Crystal, Symmetry, Case, Method, Remark, Result
MoCo3Si4, #146, "aluminum incorporated on the silicon sublattice (next to 6 Co, 1 Mo and 6 Si), sublattice concentration 1/16", PBEsol, -, average DOS within approximately ±0.4 eV of the Fermi level 0.760 states/eV per atom
LaMnSiN, P4/nmm, "neutral B interstitial, 32-atom cell", PBEsol+DMFT, -, max. long-lived d moment (PM state) 1.954 Bohr magnetons; largest instantaneous d-shell magnetic moment 2.603 Bohr magnetons
YPd5Al2, #139, "(100) surface, 10.2-Å-thick slab", rev-vdW-DF2, doubtful: it includes the strain energy of another functional's geometry, E_surf 1.73 J m-2
Ta3Ir, #223, "hafnium incorporated on the tantalum sublattice, sublattice concentration 1/24", r²SCAN, doubtful, ΔE_sub 0.04 eV
Sb3Se2, R-3m, "neutral Sb interstitial, 35-atom cell", r2SCAN+D3(BJ), -, average DOS within approximately ±0.4 eV of the Fermi level 0.349 states/eV per atom
Hf2TiSiC4, #156, "scandium incorporated on the titanium sublattice, sublattice concentration 1/4", BLYP, doubtful, net spin magnetic moment per cell 0.009 Bohr magnetons; maximum atom-resolved spin moment 0.001 Bohr magnetons
Ba2SrMg3O6, #5, -, mBEEF, -, ΔE_f -2.88 eV atom⁻¹
ScAg4, I4/m, -, r²SCAN, -, average DOS within approximately ±0.4 eV of the Fermi level 0.337 states/eV per atom